Calculated properties

With r2SCAN on r2SCAN+rVV10 geometries, we obtain for the adsorbed product of the step Ge-H* + SiH2(NEt2)2 → Ge-SiH2(NEt2)* + HNEt2 on Ge(100)-(2×1), with one H on each dimer atom (coverage 0.78 per nm²) (remark: the product may have lower forms) a ΔE_vac relative to the adsorbate-free surface of -0.36 eV.

With r2SCAN on r2SCAN+rVV10 geometries, we obtain for intact adsorbed CF4 on bare monoclinic ZrO2(-111) (coverage 0.75 per nm²) a ΔE_vac relative to the adsorbate-free surface of -0.24 eV.

Calculations on reacted Ta(NtBu)(NEt2)3 (turned into C16H40N4Ta (with H from the slab, on O)) on hydroxylated m-HfO₂(1̄11) with terminal and bridging OH coverages of 2.3 and 2.3 nm⁻² (θ = 0.57 nm⁻²) with r2SCAN on r2SCAN+rVV10 geometries (remark: other products may be lower) yield a ΔE_vac relative to the adsorbate-free surface of -0.52 eV.

Calculations on reacted trifluoroacetylacetone (enol) (split into C5H4F3O2 (with no bond to the surface) and H (on N)) on NH₂/NH-terminated β-Si₃N₄(0001) with 6.0 NH₂ nm⁻² and 6.0 NH nm⁻² (θ = 0.67 nm⁻²) with r2SCAN on r2SCAN+rVV10 geometries (remark: other products may be lower) yield a ΔE_vac relative to the adsorbate-free surface of 0.76 eV.